First-principles data

a-Si:H with C_H = 10 at.% (simulation cell: H12Si108), reaction Si-H + HCl → Si-Cl + H2 of one molecule with one Si-H bond, one 1.5 Å bond taken for a low-energy product, attacked Si (1 H and 3 Si neighbours) and leaving H (1 Si neighbours)
functional: r2SCAN on r2SCAN+rVV10 geometries
remark: the same calculation in r2SCAN+rVV10 missed its lab check on reaction energies; a learned potential made the glass; some cells of the glass have a lower form
reaction energy (relative to the gas-phase molecule and pristine glass, by-product in the gas phase, negative if exothermic): -0.74 eV

SiH4* + Cl* -> SiH3* + HCl* on Ni/Si-terminated NiSi(111), Cl precoverage 6.9 per nm², 1.16 nm² surface supercell
functional: optB88-vdW//rev-vdW-DF2
remark: not checked against measurements; the layer rearranges into a higher form than its reference, and a lower one may exist
reaction energy for separately adsorbed reactants and products: 0.35 eV

bare Cu2O(111), reaction InMe3 → InMe2* + Me* (dissociative adsorption), 1.24 nm² surface cell
functional: HSE06-D3(BJ)//r2SCAN+rVV10
remark: not checked against measurements; the reference surface relaxed to a lower form; the surface rearranged as it relaxed
reaction energy ΔE (separated reactants → product): -2.12 eV

Mo(NH3)Br* → MoBr* + NH3* on the Mo/N-terminated β-Mo2N(001) surface
functional: optB88-vdW//rev-vdW-DF2
remark: this method puts whole depositions too far uphill; the program warned about an electronic state
reaction energy for separately adsorbed reactants and products: -0.05 eV

Ni(PF3)2* dissociation to Ni(PF3)* + PF3* on NiAl(100)-Al
functional: optB88-vdW//rev-vdW-DF2
remark: this method puts whole depositions too far uphill
reaction energy for separately adsorbed reactants and products: -1.32 eV

the reaction Al(Me-amd)Cl2* → Al(Me-amd)Cl* + Cl* on Al/Cu-terminated θ-CuAl2(101), Me-amd: N,N'-dimethylacetamidinate
functional: rev-vdW-DF2
remark: this method puts whole depositions too far uphill
reaction energy for separately adsorbed reactants and products: 0.08 eV

OH-terminated a-HfO2, 6.7 OH/nm², etch step *Hf + *OH + HCl(g) → *Hf-Cl + H2O(g) (HCl turning OH into H2O), surface unit cell of 1.19 nm²
functional: r2SCAN+rVV10
remark: not checked against measurements; one patch of a glass that a learned potential made
overall reaction energy, separated reactants to separated products: 0.55 eV
energy of reaction at the most favorable site found, from isolated reactants to desorbed products: -0.69 eV
reaction energy to the adsorbed products, referenced to the separated reactants, excluding desorption: -0.66 eV

AlH(CH3)2* → AlH(CH3)* + CH3* on Al/Sc-terminated Al3Sc(111) with 10.3 Sc/nm² preadsorbed, 1.16 nm² surface supercell
functional: RPBE//rev-vdW-DF2
remark: this method puts whole depositions too far uphill; the program warned about an electronic state; it may split as it lands; an adsorbed state may be short-lived
reaction energy for separately adsorbed reactants and products: 0.02 eV

the reaction SiCl2CH3* → CH3* + SiCl2* on Mo/Si-terminated tetragonal MoSi2(110)
functional: optB88-vdW//rev-vdW-DF2
remark: not checked against measurements
reaction energy for separately adsorbed reactants and products: 0.68 eV

reaction Co(CO)2* → Co(CO)* + CO* on Al/Co-terminated CoAl(110) precovered with 6.6 CO per nm², 0.91 nm² surface supercell
functional: rev-vdW-DF2
remark: this method puts whole depositions too far uphill; the program warned about an electronic state; the layer rearranges into a higher form than its reference, and a lower one may exist
reaction energy for separately adsorbed reactants and products: 0.21 eV

the reaction Hf(MeCp)(CH3)* → Hf(CH3)* + (MeCp)* on Hf/N-terminated HfN(100)
functional: RPBE//rev-vdW-DF2
remark: this method puts whole depositions too far uphill
reaction energy for separately adsorbed reactants and products: 1.58 eV

reaction AlH2(acac)* → AlH(acac)* + H* on Al-terminated Ni2Al3(10-11), acac: acetylacetonate
functional: optB88-vdW//rev-vdW-DF2
remark: this method puts whole depositions too far uphill; a bond is so stretched that an adsorbate may be little more than its pieces
reaction energy for separately adsorbed reactants and products: -0.06 eV

the reaction IrCp(CO)2* → Ir(cyclo[CCHCHCHCH])(CO)2* + H* on Ir(100)
functional: rev-vdW-DF2
remark: this method puts whole depositions too far uphill; an adsorbate's ring lies on the surface, and has nearly left its metal
reaction energy for separately adsorbed reactants and products: -0.59 eV

clean GaN (10-10) facet, reaction NH3(g) → NH2* + H* (dissociative adsorption; NH2 goes to the B atom and H to the N atom) at two bonded surface atoms (bare B and bare N), surface cell area 1.32 nm²
functional: rev-vdW-DF2//r2SCAN+rVV10
remark: not checked against measurements
reaction energy from separated reactants to product: -1.13 eV

otherwise H-passivated Si(001)-2×1 surface, reaction PHC(CH3)3* → PH2* + CH2C(CH3)2(g) (β-hydride elimination; the group's β H atom goes to the P atom that bore the alkyl) at the two atoms of one dimer (Si-PHC(CH3)3 and Si-H), surface cell area 2.36 nm²
functional: RPBE//r2SCAN+rVV10
remark: not checked against measurements
ΔE_rxn (separated products): 0.21 eV
E_rxn, adsorbed final state, no desorption: 0.41 eV
ΔE_des of the gaseous product: -0.20 eV

decomposition of chemisorbed or physisorbed SiH3F to surface-bound SiH3 and F on Si/Ti-terminated Ti5Si3(0001)
functional: optB88-vdW//rev-vdW-DF2
remark: not checked against measurements; the program warned about an electronic state
reaction energy for separately adsorbed reactants and products: -1.08 eV

reaction Al(N(CH3)3)* → Al* + N(CH3)3* on Al/Cu-terminated η2-CuAl(001) (axes b < c < a)
functional: optB88-vdW//rev-vdW-DF2
remark: this method puts whole depositions too far uphill
reaction energy for separately adsorbed reactants and products: -0.16 eV

HCHO* → CH2* + O* on Ru(0001) with 0.6 p-cymene molecules per nm² preadsorbed, 1.59 nm² cell, cymene: p-cymene
functional: optB88-vdW//rev-vdW-DF2
remark: not checked against measurements
reaction energy for separately adsorbed reactants and products: -1.02 eV

surface reaction cyclo[C(CH3)(NCH3)N(CH3)SiH](ads) → SiHN(C(CH3)(NCH3))(CH3)(ads) on Ni(111)
functional: RPBE//rev-vdW-DF2
remark: not checked against measurements
reaction energy for separately adsorbed reactants and products: -0.95 eV

the reaction Rh(CH2CHCH2)(CO)* → Rh(CH2CHCH2)* + CO* on Rh(100)
functional: r2SCAN+rVV10//rev-vdW-DF2
remark: this method puts whole depositions too far uphill
reaction energy for separately adsorbed reactants and products: 0.02 eV

reaction ScBr3(a) + H(a) → ScBr2(a) + HBr(a) on Sc/Si-terminated (010) ScSi (axis setting c < a < b)
functional: r2SCAN+rVV10//rev-vdW-DF2
remark: this method puts whole depositions too far uphill
reaction energy for separately adsorbed reactants and products: 3.24 eV

clean (110) surface of Ta, reaction WCl4* → WCl3* + Cl* (further dissociation; following WCl5 → WCl4* + Cl*; the grafted W is bonded to four Ta of the surface), surface cell area 1.23 nm²
functional: rev-vdW-DF2//r2SCAN+rVV10
remark: not checked against measurements; the starting surface has a lower form
E_rxn to the product, at the best site located: -0.58 eV

CaMgSi2O6 with an amorphous structure, reaction Ca-O + H2 → Ca-H + H-O of one molecule with one Ca-O bond, at one 2.24 Å bond picked for a low transition state, with the attacked Ca bonded to 5 O, and the leaving O to 1 Si, 1 Mg and 1 Ca at angles of 99° and 107° to the bond
functional: PBE0-D3(BJ) on r2SCAN+rVV10 geometries
remark: the same calculation in r2SCAN+rVV10 missed its lab check on reaction energies; a learned potential made the glass; other bonds change too; the search is unsure in glasses with a metal; the attacked bond doesn't fully break
ΔrE relative to the infinitely separated molecule and glass, negative if exoergic: 0.66 eV

bare anatase TiO2(001), etch step *TiBr3 + HBr(g) → *TiBr3-Br + H (on 1 O), where Br is shared with Ti (HBr splitting its H-Br bond; once the site has reacted with 3 HBr), 1.28 nm² cell
functional: rev-vdW-DF2//r2SCAN+rVV10
remark: not checked against measurements; other bonds change too; the product isn't quite the equation's; the surface is metastable, as it has a lower form
reaction energy relative to the separated reactants: -0.75 eV